Ba$_{2}$SiAl (R3m, #160) by PET-OMAD-S (machine-learned potential) (remark: without LO-TO splitting) -> maximum zone-center phonon frequency (no LO-TO splitting) 402 cm-1
InGa$_{2}$P$_{3}$ (I$\bar{4}$m2, #119), (001) plane strained biaxially by -2.4% by DFT (PBEsol) -> strain-induced change in total energy 10.08 meV per atom, mean in-plane stress (negative in compression) -3.111 GPa
Ti4RuPd (P4/mmm), -2% biaxial strain in the (001) plane by PET-MAD-S 1.6 (machine-learned potential) -> volume per atom 15.5 Å3/atom
Hf$_{2}$VMo$_{2}$ (R$\bar{3}$m, #166), [11$\bar{2}$0] axis strained by +3.6%, remaining dimensions unchanged by hybrid DFT (HSE06) -> calculated energy band gap 0.00 eV